DFT results

crystal  system  method  remark  log10 of the equilibrium fractional coverage by the intact molecule at 250 °C, ignoring reactions
OH-terminated amorphous SiO₂ (4.1 OH nm⁻²)  H2 adsorbed on a full inhibitor layer of (dimethylamino)trimethylsilane (bound by SiMe3(NMe2) + H* → SiC3H9* + C2H7N; 2.8 per nm²), 1.45 nm² supercell, gas pressure 10 Pa  transition-state theory on ωB97M-V//r²SCAN+rVV10  r2SCAN+rVV10 missed its lab check on layers' densities and losses; one patch of a glass that a learned potential made; the slab has a lower form  -6.4